First-principles data

| Compound | Case | Functional | Remark | Shortest O-Si bond length between adsorbate and surface [Å] | Largest Δd(O-H) on adsorption [Å] | Largest change in oxygen-oxygen bond length on adsorption [Å] |
|---|---|---|---|---|---|---|
| H2O2 on bare NiSi(010), Miller indices referred to the Pnma cell with b as the short axis | adsorbed as the whole molecule, 0.89 per square nanometre | r2SCAN+rVV10 | the thin slab distorts; the surface is metastable, as it has a lower form; at best metastable, as a reacted form is lower in r2SCAN+rVV10 | 1.88 | 0.052 | 0.019 |